Ba2SnBi2 intermetallic [P4/mbm], (100)-oriented surface, 16.8 Å thick layer by MGGAC => work function Φ 3.10 eV
NbMo2Se6 (niobium molybdenum selenide), neutral Se vacancy defect (next to 3 Mo) in a sheet, 27-atom supercell by r2SCAN meta-GGA (remark: doubtful) => work function Φ 5.47 eV
Ti6Ga2O (titanium gallium oxide) [Fm-3m], (111)-oriented surface, 13.9 Å thick layer by r2SCAN meta-GGA => work function Φ 4.29 eV
Sn4PSe3(100) slab [I4/mmm], 5.8 Å thick layer by r2SCAN meta-GGA => work function Φ 4.51 eV